Computed values

Pt2Co3 (P-3m1) by EAM (force field) → min. optical phonon freq. at Γ (imag. as negative) 100.8 cm⁻¹
Ge1 Ru4 Si3 (R3, #146), uniaxially strained by -1.2% along [1-100] by r2SCAN meta-GGA → volume 13.3 Å³/atom
Co4 Fe4 Ge3 Si1 (P-1, #2) by PET-OMat-S (machine-learned potential) → Hill shear modulus 57.45 GPa, VRH Young's modulus 153.6 GPa, highest Gamma-point phonon wavenumber of the calculated cell 370.2 cm⁻¹, energy per atom referenced to the Pm atomic arrangement -2.032 meV/atom, ν_VRH 0.337, longitudinal wave speed cL in a polycrystal 5.282 km s⁻¹
Ru1 Ta1 (P4/mmm, #123), under biaxial strain of +1% in the (100) plane by DFT-LDA → calculated bandgap energy 0.00 eV